{"formula": "Bi impurity at the Σ9 (114)[1-10] symmetric tilt grain boundary in face-centered cubic Cu", "case": "one solute per 1.08 nm² of boundary area", "xc": "DFT-r2SCAN", "remark": "not checked against measurements", "free-surface segregation energy from a substitutional site in bulk Cu (negative if bound) (solute left where the cleavage finds it) [eV]": -2.39}